Task: estimate the PBE result for Ga4PN3 (P-43m).
Answer: excess enthalpy over a mechanical mixture of F-43m GaN and F-43m GaP 199.1 meV per atom

Q: What does SevenNet-0 (machine-learned potential) give for the (100) face of LiSbTe2 (P-42_1m) (11.0 Å thick film) (remark: doubtful: the cell's symmetry or starting geometry may have kept it from a lower structure)?
A: The surface energy σ is 0.17 J/m^2.